Calculated properties

Task: estimate the HISS result for a HfO2/SiO2 bilayer on Si(110) (interface 4, the lower (110) face of Si against SiO2) (remark: one small model of the interface; the same calculation in HSE06 missed its lab check).
Answer: ΔE_V = E_V(Si) − E_V(a-SiO2) 4.08 eV and conduction band edge offset between Si and amorphous SiO2 (positive when the Si edge is lower) 3.06 eV

Task: estimate the TASK result for a stack of SiO2 on Si(111) (model 2) (interface 2) (remark: one small model of the interface; the same calculation in HSE06 missed its lab check).
Answer: ΔE_V = E_V(Si) − E_V(a-SiO2) 3.38 eV and conduction band edge offset between Si and amorphous SiO2 (positive when the Si edge is lower) 4.11 eV